Computed values

IrO6Ta2 (P-3m1, #164) was studied in PBEsol, where its calculated electronic band gap equals 0.00 eV.
Hf5RhRu4 (P4/mmm) was studied in mBEEF, where its calculated electronic band gap equals 0.00 eV.